We ran PBE on monoclinic Fe7Co6Ni [P2/m] (biaxially strained by +0.5% in the (001) plane) and found that its cell parameter a is 6.374 Å, its lattice constant b is 2.883 Å, its c-axis lattice parameter is 8.913 Å, its crystal density is 8.221 g/cm^3, its mean nearest-neighbor separation is 2.460 Å and its d_min(Co–first shell) is 2.456 Å.